{"formula": "Mn₂Fe₅Pd", "sg": "No. 99", "xc": "PBEsol", "density of states within about 0.2 eV of the Fermi level [states/eV per atom]": 1.133, "spin polarisation near the Fermi level [%]": 17.64, "largest spin moment on one atom [μB]": 2.848}